PBEsol on HSE06 geometries predicts that a carbon self-interstitial next to a nitrogen interstitial defect in 4H-silicon carbide (#186) (4H polytype, charge 0, spin 1/2, about C1 symmetry, nucleus: C with 1 C at 1.43 Å and 3 Si at 1.85 to 1.90 Å, 1.43 Å from the atom with the most spin) (remark: this charge is never the stable one) has an isotropic ¹³C hyperfine coupling a of -8.01 MHz, an axial ¹³C hyperfine coupling b (A∥ = a + 2b) of 6.31 MHz and a net spin on the atom (in its Voronoi cell) of 0.068 electrons.
PBEsol on HSE06 geometries gives substitutional boron next to a single vacancy in diamond (carbon) (charge -1, spin 1, about C3v symmetry, nucleus: C with 4 C at 1.50 to 1.55 Å, 1.5 Å from the atom with the most spin, mean of 6 alike) an isotropic ¹³C hyperfine coupling a of -4.91 MHz, an axial ¹³C hyperfine coupling b (A∥ = a + 2b) of 1.11 MHz and a net spin on the atom (in its Voronoi cell) of 0.009 electrons.